orthorhombic Ni4InSn2Sb [Pmm2] / PBEsol+DMFT / largest long-lived d-shell local moment in the paramagnetic state 0.062 Bohr magnetons / largest unscreened (instantaneous) d-shell local moment 0.966 Bohr magnetons / mass enhancement m*/m 1.243
tetragonal potassium manganese fluoride [I4/mcm], uniaxial strain ∥ [001]: -3% / PBEsol+DMFT (remark: not the ground state) / largest long-lived d-shell local moment in the paramagnetic state 4.908 Bohr magnetons / largest unscreened (instantaneous) d-shell local moment 4.917 Bohr magnetons